{"compound": "SrCuGe", "space_group": "I41md", "method": "HSE06", "near-Fermi-level density of states (DOS, window half-width ≈ 0.2 eV) [states/eV per atom]": 0.362}
{"compound": "IrCu", "system": "film with its surfaces parallel to the (110) planes, t_film ≈ 8 Å, surface ∥ parent {110}_tet, Ag replacing the outermost Cu", "method": "BEEF-vdW", "near-Fermi-level density of states (DOS, window half-width ≈ 0.2 eV) [states/eV per atom]": 1.084}
{"compound": "BaPdAg2", "space_group": "R-3m", "method": "rev-vdW-DF2", "near-Fermi-level density of states (DOS, window half-width ≈ 0.2 eV) [states/eV per atom]": 0.422, "mean carrier speed at the Fermi energy [10⁵ m/s]": 6.043}
{"compound": "Y2Sb", "space_group": "I4/mmm", "system": "(100) surface, 8.7 Å film", "method": "r2SCAN", "near-Fermi-level density of states (DOS, window half-width ≈ 0.2 eV) [states/eV per atom]": 1.336}
{"compound": "Li2NbF6", "space_group": "P-31m", "method": "r2SCAN+rVV10", "near-Fermi-level density of states (DOS, window half-width ≈ 0.2 eV) [states/eV per atom]": 1.480}
{"compound": "PbCdSnTe3", "space_group": "Imm2", "method": "vdW-DF2", "near-Fermi-level density of states (DOS, window half-width ≈ 0.2 eV) [states/eV per atom]": 0.195}
{"compound": "BaPt4Al4", "space_group": "I4/m", "system": "(100) surface, 8.7 Å film", "method": "r2SCAN", "remark": "doubtful", "near-Fermi-level density of states (DOS, window half-width ≈ 0.2 eV) [states/eV per atom]": 0.493}
{"compound": "CaRhNiSi2 (100)", "space_group": "I-4m2", "system": "4.0 Å slab", "method": "MS-B86bl", "near-Fermi-level density of states (DOS, window half-width ≈ 0.2 eV) [states/eV per atom]": 0.523}
{"compound": "BaYPt2P2", "space_group": "P-3m1", "method": "HSE12s", "near-Fermi-level density of states (DOS, window half-width ≈ 0.2 eV) [states/eV per atom]": 0.168}
{"compound": "HfMnIrRh (110)", "space_group": "F-43m", "system": "4.4 Å slab", "method": "PBEsol", "near-Fermi-level density of states (DOS, window half-width ≈ 0.2 eV) [states/eV per atom]": 0.774, "spin polarization P close to the Fermi level [%]": 12.04, "largest local spin magnetic moment μ_spin [μB]": 3.723}
{"compound": "Rh3In4 (0001)", "space_group": "R-3m", "system": "14.5 Å slab", "method": "LDA (VWN)", "near-Fermi-level density of states (DOS, window half-width ≈ 0.2 eV) [states/eV per atom]": 0.501}
{"compound": "Y3Sb2Te (10-10)", "space_group": "P-3m1", "system": "11.2 Å slab", "method": "r2SCAN+D3(BJ)-ATM", "near-Fermi-level density of states (DOS, window half-width ≈ 0.2 eV) [states/eV per atom]": 0.613}
{"compound": "Y3Pd2Al", "space_group": "P4/mmm", "system": "(101) surface, 9.9 Å film", "method": "r2SCAN", "near-Fermi-level density of states (DOS, window half-width ≈ 0.2 eV) [states/eV per atom]": 0.467}
{"compound": "Zr5FePt2 (100)", "space_group": "Pbam", "system": "3.6 Å slab", "method": "N12", "near-Fermi-level density of states (DOS, window half-width ≈ 0.2 eV) [states/eV per atom]": 0.961}
{"compound": "Hf5NbIn2", "space_group": "I4/mmm", "method": "r2SCAN", "near-Fermi-level density of states (DOS, window half-width ≈ 0.2 eV) [states/eV per atom]": 0.729}
{"compound": "Ti3C2O (010)", "space_group": "C2/m", "system": "9.1 Å slab", "method": "BEEF-vdW", "near-Fermi-level density of states (DOS, window half-width ≈ 0.2 eV) [states/eV per atom]": 0.499}
{"compound": "MgYAu4Zn2", "space_group": "R-3m", "method": "HSE06", "near-Fermi-level density of states (DOS, window half-width ≈ 0.2 eV) [states/eV per atom]": 0.322}
{"compound": "Ta3NbV", "space_group": "C2/m", "method": "HSE06", "near-Fermi-level density of states (DOS, window half-width ≈ 0.2 eV) [states/eV per atom]": 1.144}
{"compound": "NiZn13 (110)", "space_group": "C2/m", "system": "12.0 Å slab", "method": "HISS", "near-Fermi-level density of states (DOS, window half-width ≈ 0.2 eV) [states/eV per atom]": 0.205}
{"compound": "MgLa2Co2 (101)", "space_group": "P4/mbm", "system": "8.7 Å slab", "method": "r2SCAN", "near-Fermi-level density of states (DOS, window half-width ≈ 0.2 eV) [states/eV per atom]": 0.783}
{"compound": "L12 Pt3Sn (311)", "system": "7.2 Å slab", "method": "PBEsol", "near-Fermi-level density of states (DOS, window half-width ≈ 0.2 eV) [states/eV per atom]": 0.707}
{"compound": "Ag2Al (110)", "space_group": "C2/c", "system": "8.2 Å slab", "method": "r2SCAN", "remark": "doubtful: a label or description may not fit the structure that was computed", "near-Fermi-level density of states (DOS, window half-width ≈ 0.2 eV) [states/eV per atom]": 0.240}
{"compound": "CeY3S6 (010)", "space_group": "P21/m", "system": "7.8 Å slab", "method": "PBEsol", "near-Fermi-level density of states (DOS, window half-width ≈ 0.2 eV) [states/eV per atom]": 0.821, "largest local spin magnetic moment μ_spin [μB]": 0.868}
{"compound": "Ta4Co5", "system": "film with its surfaces parallel to the (100) planes, parent-cubic {110} orientation, thickness of about 12 Å, with replacement of the outermost cobalt by nickel", "method": "r2SCAN", "near-Fermi-level density of states (DOS, window half-width ≈ 0.2 eV) [states/eV per atom]": 1.048}